Simulation summary

Crystal & Space group & System & Method & Remark & Result \\
\hline
Lu6PtGe2Si7 & Pm & - & r²SCAN & - & shear modulus μ 62 GPa; elastic modulus (E) 151 GPa \\
Hf$_{5}$Si$_{3}$ & I4/mcm & - & r²SCAN & - & V/N 18.2 Å^3/atom \\
LiCa2AsSe & P63/mmc & (11-28) surface & r2SCAN+rVV10 & - & IP 4.07 eV \\
La$_{5}$Ge$_{3}$C (21$\bar{3}$0) & P6$_{3}$/mcm & - & r²SCAN & - & WF 2.90 eV \\
AgBaTeF & R$\bar{3}$m & - & G0W0 with spin-orbit coupling & - & calculated electronic band gap 2.15 eV \\
AlGa$_{2}$Ta & I4/mmm & - & r²SCAN & - & ΔH$_{f}$ -0.23 eV/atom \\
Zn$_{4}$Ba$_{4}$Ge$_{19}$ (0001) & R3c & - & r²SCAN & may be polar & surface energy per unit area 0.75 J/m² \\
Ir$_{2}$Ni$_{2}$Fe & R$\bar{3}$m & - & r²SCAN & the magnetic order is undecided & magnetic moment 0.93 Bohr magnetons per atom \\
CdK$_{2}$Te$_{2}$ & Ibam & - & DD-RSH-CAM with spin-orbit coupling & - & calculated smallest vertical gap relative to the band gap E$_{g}$, both from DD-RSH-CAM 0.00 eV \\
CoCuTe$_{2}$ & P3m1 & - & r2SCAN+rVV10 & - & ΔH$_{f}$ 0.06 eV/atom \\
KIn4As3Se2 & P-4m2 & - & r2SCAN+rVV10 & - & bulk elastic modulus 43 GPa \\
GdMg11FeSi11O36 & Pm & - & HSEsol & - & calculated electronic band gap 3.37 eV \\
ZnGeI$_{2}$Br$_{4}$ & C2/c & - & r²SCAN & - & V/N 41.9 Å^3/atom \\
Ga$_{2}$Ti$_{8}$Sb$_{3}$N$_{4}$ & R3 & - & PBEsol & - & ΔH$_{f}$ -1.16 eV/atom \\
HgCu$_{2}$SiTe$_{4}$ & Pnma & - & r2SCAN+rVV10 & - & average surface energy of the equilibrium crystal shape 0.35 J/m²; fractional area of the dominant set of symmetry-equivalent faces on the Wulff polyhedron 42 %; flatness of the equilibrium crystal habit 1.17; elongation of the equilibrium crystal shape 1.08; sphericity of the Wulff shape 0.90; formation energy at a particle size of 5 nm -0.014 eV/atom \\
Cd$_{3}$AsI$_{3}$ & Cmc2$_{1}$ & - & r2SCAN+rVV10 & - & ρ$_{calc}$ 5.11 g/cm³; energy above the lowest-energy combination of other phases 21 meV per atom; E$_{coh}$ per atom 2.13 eV/atom \\
SnMgY & I4/mmm & - & r²SCAN & - & bulk elastic modulus 62 GPa \\
CeCs$_{2}$O$_{3}$ & Cmc2$_{1}$ & - & r²SCAN & - & shear modulus μ 14 GPa; elastic modulus (E) 37 GPa \\
Hf$_{2}$PN$_{2}$ & P6$_{3}$/mmc & - & r²SCAN & - & V/N 14.5 Å^3/atom \\
AlBa$_{2}$KSe$_{4}$ & P2$_{1}$3 & - & a learned potential, on a structure that the potential relaxed and DFT didn't & - & equilibrium volume V$_{0}$ from ML force field relaxation only (no DFT relaxation) 31.40 Å^3/atom; formation energy from a machine-learning potential on its own relaxed structure without DFT relaxation -1.765 eV/atom; MLP-predicted formation energy with respect to competing phases for a structure relaxed by the MLP only, without DFT 119 meV per atom \\
Ga$_{4}$Cu$_{3}$Se$_{8}$ & P$\bar{4}$ & - & r2SCAN+rVV10 & - & V/N 22.2 Å^3/atom \\
ZnSeO$_{4}$ & Pnma & - & r2SCAN+rVV10, averaged at 300 K & - & average effective mass of holes 2.88 m_e \\
UPdMgO$_{6}$ & P312 & - & a fit to the RPA's screening (on r2SCAN's bands) & - & reciprocal screening length 1.41 Å⁻¹ \\
ScFrTe$_{2}$ & C2/c & - & r²SCAN & - & ρ$_{calc}$ 4.73 g/cm³; energy above the lowest-energy combination of other phases 60 meV per atom \\